Calculated properties

When half-Heusler NbIrGe (F-43m) (temperature: 300, grain: 20, mass of: Nb, mass: 50.9) is calculated with Boltzmann equation in r²SCAN+rVV10, with Nb's mass set to 50.9, the wave-like tunneling fraction of the lattice thermal conductivity at 300 K from the Boltzmann transport equation in r2SCAN with the mass of one element altered is 0.41 %, the 4-phonon to total scattering rate ratio τ<sub>4ph</sub>⁻¹/τ<sub>tot</sub>⁻¹ for heat-carrying modes with one element's mass rescaled (phonon BTE, r2SCAN, 300 K) is 2.6 %, the mean free path Λ<sub>50</sub> at which the normalized cumulative κ<sub>lat</sub> reaches 0.5 (r²SCAN BTE, one element's mass modified, T = 300 K) is 156.3 nm, the lattice thermal conductivity along the a axis at 300 K from the Boltzmann transport equation in r2SCAN with the atomic mass of one element changed is 39.32 W/(m·K), the r2SCAN lattice thermal conductivity κ<sub>lat</sub> in the b direction at 300 K from the Boltzmann transport equation with one element's mass altered is 39.32 W/(m·K) and the c-axis lattice thermal conductivity at 300 K from the Boltzmann transport equation in r2SCAN with the atomic mass of one element altered is 39.32 W/(m·K).
We ran Boltzmann equation in r²SCAN, with Sn's mass set to 72.6 on Sn4WO11 (P-1) (temperature: 300, mass of: Sn, mass: 72.6) and found that its wave-like tunneling fraction of the lattice thermal conductivity at 300 K from the Boltzmann transport equation in r2SCAN with the mass of one element altered is 3.64 %, its 4-phonon to total scattering rate ratio τ<sub>4ph</sub>⁻¹/τ<sub>tot</sub>⁻¹ for heat-carrying modes with one element's mass rescaled (phonon BTE, r2SCAN, 300 K) is 2.7 %, its mean free path Λ<sub>50</sub> at which the normalized cumulative κ<sub>lat</sub> reaches 0.5 (r²SCAN BTE, one element's mass modified, T = 300 K) is 94.8 nm, its lattice thermal conductivity along the a axis at 300 K from the Boltzmann transport equation in r2SCAN with the atomic mass of one element changed is 9.26 W/(m·K), its r2SCAN lattice thermal conductivity κ<sub>lat</sub> in the b direction at 300 K from the Boltzmann transport equation with one element's mass altered is 14.86 W/(m·K) and its c-axis lattice thermal conductivity at 300 K from the Boltzmann transport equation in r2SCAN with the atomic mass of one element altered is 17.08 W/(m·K).
We ran Boltzmann equation in r²SCAN, with Ta's mass set to 92.9 on TaBO4 (I41/amd) (temperature: 300, mass of: Ta, mass: 92.9) and found that its wave-like tunneling fraction of the lattice thermal conductivity at 300 K from the Boltzmann transport equation in r2SCAN with the mass of one element altered is 0.99 %, its 4-phonon to total scattering rate ratio τ<sub>4ph</sub>⁻¹/τ<sub>tot</sub>⁻¹ for heat-carrying modes with one element's mass rescaled (phonon BTE, r2SCAN, 300 K) is 2.1 %, its mean free path Λ<sub>50</sub> at which the normalized cumulative κ<sub>lat</sub> reaches 0.5 (r²SCAN BTE, one element's mass modified, T = 300 K) is 137.4 nm, its lattice thermal conductivity along the a axis at 300 K from the Boltzmann transport equation in r2SCAN with the atomic mass of one element changed is 43.34 W/(m·K), its r2SCAN lattice thermal conductivity κ<sub>lat</sub> in the b direction at 300 K from the Boltzmann transport equation with one element's mass altered is 43.34 W/(m·K) and its c-axis lattice thermal conductivity at 300 K from the Boltzmann transport equation in r2SCAN with the atomic mass of one element altered is 55.56 W/(m·K).
We ran Boltzmann equation in r²SCAN, with Rb's mass set to 39.1 on RbMgAlP<sub>2</sub> (P2/m) (temperature: 300, mass of: Rb, mass: 39.1) and found that its wave-like tunneling fraction of the lattice thermal conductivity at 300 K from the Boltzmann transport equation in r2SCAN with the mass of one element altered is 2.17 %, its 4-phonon to total scattering rate ratio τ<sub>4ph</sub>⁻¹/τ<sub>tot</sub>⁻¹ for heat-carrying modes with one element's mass rescaled (phonon BTE, r2SCAN, 300 K) is 9.5 %, its mean free path Λ<sub>50</sub> at which the normalized cumulative κ<sub>lat</sub> reaches 0.5 (r²SCAN BTE, one element's mass modified, T = 300 K) is 26.7 nm, its lattice thermal conductivity along the a axis at 300 K from the Boltzmann transport equation in r2SCAN with the atomic mass of one element changed is 6.18 W/(m·K), its r2SCAN lattice thermal conductivity κ<sub>lat</sub> in the b direction at 300 K from the Boltzmann transport equation with one element's mass altered is 8.04 W/(m·K) and its c-axis lattice thermal conductivity at 300 K from the Boltzmann transport equation in r2SCAN with the atomic mass of one element altered is 2.74 W/(m·K).